Simulation summary

| formula | system | functional | remark | imaginary-mode wavenumber with the rest of the host held rigid [cm^-1] | Si–O distance for the scissile bond (attacked to departing atom) [Å] | separation between the Si under attack and the incoming molecule's attacking H [Å] | internuclear distance r between the attacking and transferred H atoms of the molecule [Å] | distance d(O–H) between the leaving and transferred atoms [Å] |
|---|---|---|---|---|---|---|---|---|
| SiO₂ glass with six Si atoms per OH group (represented by Si₃₆O₇₅H₆) | reaction Si-OH + H2 → Si-H + H2O of one molecule with one Si-OH bond, at one 1.62 Å bond picked for a low transition state, with the attacked Si bonded to 4 O, and the leaving O to 1 H and 1 Si at an angle of 118° to the bond, at the transition state | r²SCAN+rVV10 | the glass is a bond-switching model | 1229 | 1.77 | 1.75 | 1.15 | 1.13 |